Compound  Symmetry  System  Theory  Remark  Surface energy [J/m²]
FrSeO2F  P21/m  (010) surface, 13.2 Å film  r²SCAN  -  0.20
Pb2SnS3  Pmmn  (110) surface, 11.7 Å film  PET-MAD-S 1.6 (machine-learned potential)  -  0.21
rhombohedral LiTbSe$_2$  R-3m  (11-20) facet, film 6.0 angstroms in thickness  SevenNet-0 (machine-learned potential)  -  0.84
orthorhombic MgYAl$_4$  Immm  (1 0 0) facet, film 11.2 angstroms in thickness  r2SCAN+rVV10  -  1.29
monoclinic ordered Mg$_{0.5}$Cd$_{0.5}$S$_{0.5}$Se$_{0.5}$  Cm  (0 1 0) facet, film 6.3 angstroms in thickness  HSE06  -  0.43
orthorhombic VCoNi$_2$Si$_5$  Imm2  (0 1 0) facet, film 7.6 angstroms in thickness  TM  doubtful: it includes the strain energy of another functional's geometry  2.06
tetragonal PuIr$_2$Si$_2$  P4/nmm  (1 0 0) facet, film 6.1 angstroms in thickness  MACE-MPA-0 (machine-learned potential)  not the ground state  1.63
InHBr  C2/m  (001) surface, 17.9 Å film  LDA  doubtful: it includes the strain energy of another functional's geometry  0.15
monoclinic ordered Cd$_{0.25}$Hg$_{0.25}$Zn$_{0.5}$Te  Cm  (0 1 0) facet, film 4.4 angstroms in thickness  PBEsol+D3(BJ)  doubtful: it includes the strain energy of another functional's geometry  0.45
tetragonal SnHg$_3$S$_4$  I-42m  (1 0 0) facet, film 12.0 angstroms in thickness  HSE06  doubtful: it includes the strain energy of another functional's geometry  0.15
orthorhombic Rh$_3$CuZn$_2$  Cmmm  (0 1 0) facet, film 18.9 angstroms in thickness  PET-OMat-S (machine-learned potential)  -  1.63
cubic NbRhSb  F-43m  (1 1 0) facet, film 8.7 angstroms in thickness  MACE-MPA-0 (machine-learned potential)  -  1.37
monoclinic InGa$_2$Al$_3$P$_6$  C2  (1 0 0) facet, film 5.9 angstroms in thickness  LDA  doubtful: it includes the strain energy of another functional's geometry  1.07
CdHg2STe2  Imm2  (100) surface, 6.7 Å film  SCAN+rVV10  doubtful: it includes the strain energy of another functional's geometry  0.32
hexagonal Pt$_2$Zn$_4$AlSi  P-6m2  (11-20) facet, film 6.3 angstroms in thickness  GGA-PBEsol  -  1.36
tetragonal YCo$_2$Si$_2$  I4/mmm  (1 0 0) facet, film 11.5 angstroms in thickness  SCAN+rVV10  doubtful: it includes the strain energy of another functional's geometry  2.58